Calculations on gaseous W(CO)4 (name: tetracarbonyltungsten) with binary-encounter-Bethe (BEB) theory on Hartree-Fock orbitals with an ωB97M-V threshold (remark: not checked against measurements; Hartree-Fock's electronic state may differ from DFT's) yield a Maxwellian electron-impact ionization rate coefficient at Te = 2 eV of 9.9e-16 m³/s, a Maxwellian electron-impact ionization rate coefficient at Te = 3 eV of 5.4e-15 m³/s, a Maxwellian electron-impact ionization rate coefficient at Te = 5 eV of 2.6e-14 m³/s and a Maxwellian electron-impact ionization rate coefficient at Te = 10 eV of 1.1e-13 m³/s.
With r²SCAN+rVV10, we obtain for Ir cluster with 6 atoms on Ru(0001) (lowest heaped or upright form) a closest Ir···Ir contact within the cluster of 2.42 Å, a d_min(Ru_surf) of 2.47 Å, a Q_Bader of the cluster of -0.99 e, a sum of the Hirshfeld spin moments of the cluster atoms of 0.5 μB and a binding energy of the cluster to the surface, relative to the free cluster in the same frozen geometry (positive if bound) of 18.16 eV.
With HSE06 hybrid DFT, we obtain for O interstitial in amorphous In-Ga-Zn-O (In:Ga:Zn = 2:3:1) (at a site where it rests at charge 0 as a peroxide ion, with O bonded to In at 2.16 Å, In at 2.26 Å, and O bonded to In at 2.16 Å, In at 2.24 Å) (remark: a learned potential made the glass; not checked against measurements, and a related check on crystals missed; a single hole may be bound too weakly; one site in one model) an effective electron correlation energy (U) of -0.24 eV.
With HSE06-D3(BJ)//r²SCAN+rVV10, we obtain for the reaction N-H* + Ru(tmm)(CO)3 → N-Ru(CO)3(tmm·H)* (Ru(tmm)(CO)3 = tricarbonyl(trimethylenemethane)ruthenium) at a full inhibitor layer of acetic acid (bound by AcOH + NH2* → C2H3O2* + NH3; 4.3 per nm²) on amorphous Si3N4 with 4.3 NH2 and 4.3 NH per nm² (1.16 nm² cell) (remark: not checked against measurements; its edge-sharing tetrahedra may be unusually reactive; one patch of a glass that a learned potential made; other bonds change too; the slab has a lower form) a ΔETS (vs. separated reactants) of 2.11 eV, a reaction barrier from the adsorbed state of 2.78 eV, an inhibitor-induced shift in transition-state energy (inhibited minus uninhibited surface, each at its best site) of 1.76 eV and a reaction energy before product desorption, relative to the separated reactants of 1.09 eV.
With HISS, we obtain for Ge_i in diamond cubic silicon (Fd-3m) (net spin 0 μB at charge +2 and 1 μB at charge +1) (remark: one charge is never the lowest (negative U); such values missed their lab check) a vertical absorption energy for exciting an electron from the defect at charge +1 to the conduction band of 0.74 eV and a vertical emission energy for radiative hole capture at charge state +1 of 0.68 eV.
With transition-state theory on rev-vdW-DF2//r²SCAN+rVV10, we obtain for H2O adsorbed on a full inhibitor layer of acetic acid (bound by AcOH → C2H3O* + O* + ½ H2; 3.9 per nm²) on bare Mo(110) (1.54 nm² cell, gas at 10 Pa) (remark: r2SCAN+rVV10 missed its lab check on layers' densities and losses) a lg θeq for molecular adsorption at 250 °C, with no reactions considered of -7.1.
With ωB97M-V/SMD//B3LYP-D4, we obtain for hydrolysis of the Ga–As bond in the GaAs cluster model Ga(OH)2(H2O)-AsH2 by H2O in aqueous solution (no further explicit waters, etchant at 1 mol/L, hydrolysis) (remark: this method missed its lab check; the change with temperature is unreliable; the metal has fewer neighbors than in many solids, so may react far more easily than its film; the metal may hold too few waters; ωB97M-V's barriers on metals are below measured ones) a free energy of activation ΔG_act (80 °C, max. rise from reactants or any prior minimum) of 104.1 kJ/mol, a log10 of the per-bond transition state theory rate in s⁻¹ at 80 °C in pure H2O of -2.5, a free energy of activation ΔG_act (160 °C, max. rise from reactants or any prior minimum) of 112.7 kJ/mol and a log10 of the per-bond transition state theory rate in s⁻¹ at 160 °C in pure H2O of -0.6.
With r²SCAN-D4//ωB97X-D3(BJ), we obtain for the gas-phase insertion MoOCl3 + SiH2 → MoO(SiH2Cl)Cl2 (remark: the same calculation in ωB97M-V missed its lab check on transition metals' reaction enthalpies) a ΔrH(298 K) of -267.4 kJ/mol.
With r2SCAN meta-GGA, we obtain for Ru_i in WSi2 (tungsten disilicide) (I4/mmm) (remark: not checked against measurements; may not be converged with the cell's size) a solution energy of Ru relative to bulk Ru of 5.49 eV.
Calculations on an extra Ir atom in amorphous Ni50Ta50 (relaxed from the largest voids, mean over sites) with r2SCAN meta-GGA (remark: a learned potential made the glass) yield a Bader charge of Ir at the saddle point of the lowest-barrier hop of -1.50 e, a VB(Ir) at the TS of the lowest-Ea hop of 19.6 Å^3, an Ir magmom at the transition state of the easiest hop of 0.0 μB and a dNN(Ir) at the saddle point of the lowest-barrier hop of 2.41 Å.
Calculations on Zn on Si's site in α-quartz SiO2 (P3221) (net spin 2 μB at charge +2 and 1 μB at charge +1) with r2SCAN meta-GGA (remark: it has rearranged away from the named sites; the same atoms are lower as another defect; the spin is unsure; one charge would lose its carrier to a band; from an extrapolated curve; such values missed their lab check) yield a reorganization energy in charge state +2, from the optimized geometry of charge state +1 of 0.73 eV and a Huang-Rhys parameter for charge state +2, from the relaxed geometry of charge state +1 of 21.
Calculations on hexagonal wurtzite ZnO containing magnesium on 25% of cation sites, arranged as whole columns along [0001] (stress-free, Zn36Mg12O48 cell) with DFT (PBEsol) (remark: not checked against measurements) yield a static dielectric constant perpendicular to c at fixed strain of 8.39 and an εzz (static, z ∥ c) at constant strain of 9.34.
With r2SCAN meta-GGA, we obtain for a Si dangling bond (backed by three O) with added Br near the interface of SiO2 on Si(001) (3.1 Å into the amorphous SiO2 from interface 1) (remark: one site in one model; the site was built around H, so may be tight; a lower structure may be missing; not checked against measurements) a passivation energy E_pass vs. molecular Br2 (EF = Ev + Eg/2 of Si, exothermic if negative) of -3.24 eV and a ΔE_pass (from HBr, 1/2 H2 released, EF at Si midgap, negative if exothermic) of -2.71 eV.
Calculations on HfO2:Ca (Pca2₁, 3.12% cation-site substitution, 1.56% of O sites vacant for charge balance) ((001) film at -3% biaxial strain, one quasi-random Hf31CaO63 cell, uniform polarization reversal through the tetragonal structure) with DFT (PBEsol) (remark: the same calculation in r2SCAN+rVV10 missed its lab check; real films switch at far lower fields) yield an Ec,int from the path's maximum slope, forward direction of 15.4 MV/cm and an intrinsic coercive field for backward switching, from the steepest slope of the energy path of 12.9 MV/cm.
With HSE06-D3(BJ)//r²SCAN+rVV10, we obtain for the reaction Zr* + THF(g) → Zr(THF)* at a top Zr atom (originally bonded to 6 F) on ZrF4 (β polymorph), (100) surface (1.54 nm² cell) (remark: not checked against measurements) a reaction energy for uptake of the ligand of -1.50 eV.
Calculations on the reaction Pt(MeCp)(CH3)3* → Pt(MeCp)(CH2)(CH3)2* + H* on Si-terminated PtSi(011) (axes b < a < c) with harmonic transition-state theory on rev-vdW-DF2 (remark: this method missed its lab check on barriers) yield a log10(k1/s⁻¹), forward step, T = 200 °C of -2.2, a log10(k1/s⁻¹), forward step, T = 300 °C of 0.4, a log10(k1/s⁻¹), forward step, T = 400 °C of 2.2, a base-10 logarithm of the per-site reverse rate constant in s⁻¹ at 300 °C and unit coverages of -14.1 and a log10 of the reactive uptake coefficient per gas-surface collision at T = 300 °C of -9.4.
With transition-state theory on r²SCAN+rVV10, we obtain for the reaction Zr(NMe2)4 → Zr(NMe2)3* + NMe2* (Zr(NMe2)4 = tetrakis(dimethylamido)zirconium) at a full inhibitor layer of acetylacetone (enol) (bound by Hacac → C5H7O2* + ½ H2; 2.7 per nm²), less one molecule per cell, on bare Cu(111) (1.48 nm² cell, gas at 10 Pa) (remark: not checked against measurements; the inhibitors move aside, over an unknown barrier; the product can fall back, so it assumes a further step that takes 1 s; with estimated vibrations) a log10 of the net rate per site in s⁻¹ at 150 °C, ignoring competing reactions of -7.6, a log10 of the net rate per site in s⁻¹ at 250 °C, ignoring competing reactions of -9.5 and a log10 of the net rate per site in s⁻¹ at 350 °C, ignoring competing reactions of -10.8.
Calculations on wurtzite GaN with 8.33% Zn and 8.33% Sn on the cation sublattice (stress-free, one quasi-random Ga40Zn4Sn4N48 cell) with r²SCAN+rVV10 (remark: not checked against measurements) yield an electromechanical coupling coefficient k_t² of 2.2 %.
With B2GP-PLYP-D3(BJ)//ωB97X-D3(BJ), we obtain for the gas-phase dissociative ionization e⁻ + InCl2(dmae) → InCl2 + dmae⁺ (rearranged) + 2 e⁻ (dmae: 2-dimethylaminoethoxo) (remark: not checked against measurements) a thermodynamic threshold (T = 0 K) of 8.90 eV.
Calculations on the removal of one surface atom as NH3(g) on clean (10-10) surface of AlN following HF adsorption to a coverage of 6.5 molecules/nm² (0.93 nm² cell) with HSE06//r²SCAN+rVV10 (remark: not checked against measurements; an upper bound) yield an energy of removal at the most favourable site found, using surface ligands where any are needed of 6.25 eV.
Calculations on electron-impact cracking of ZnCl2(C2H4) gas to ZnCl(C2H4)⁺ + Cl + 2e⁻ with CCSD(T)//ωB97X-D3(BJ) (remark: not checked against measurements) yield a thermodynamic threshold (T = 0 K) of 11.06 eV.
With LDA on rescaled PBEsol geometries, we obtain for the step along [1-11] on the (110) surface of MoSi2 (C11b structure, unreconstructed, one layer high, from the vicinal (4 3 -1) surface with terraces 13.7 Å wide, lowest-energy edge termination in PBEsol at midway chemical potentials, whose least coordinated atom is Si with 5 neighbours, stoichiometric) (remark: the same calculation in r2SCAN+rVV10 missed its lab check) a step energy per repeat unit along the edge of 563 meV and a formation energy per unit length of step edge of 125.2 meV/Å.
Calculations on Mo_Al in NiAl (nickel monoaluminide) (Pm-3m) with DFT (PBEsol) (remark: not checked against measurements) yield a ΔEf relative to the most stable Mo site (Ni-rich limit set by E_f = 0 for a native defect) of 0.00 eV, a ΔEf relative to the most stable Mo site (Al-rich limit set by E_f = 0 for a native defect) of 1.21 eV and a defect formation energy relative to the lowest-energy Mo site, with chemical potentials halfway between their extremes of 0.21 eV.
With r²SCAN+rVV10, we obtain for an unsupported 6-cation-layer (001) slab cleaved from ferroelectric o-HfO2 (Pca21) (polar axis c, with 1 × (OH⁻ added on the positive face and H⁺ added on the negative face) per 26 Å² cell) (remark: not checked against measurements; sensitive to the arrangement of H; the k-mesh can miss a band edge) an ionization potential (IP) on the positive-polarization side of 6.49 eV, an E_vac − E_VBM at the negative polar surface of 6.39 eV, an electron affinity (positive polarization face) of 2.52 eV, a χ (P⁻ surface) of 2.41 eV and a theoretical band gap (counting any surface states) of 3.98 eV.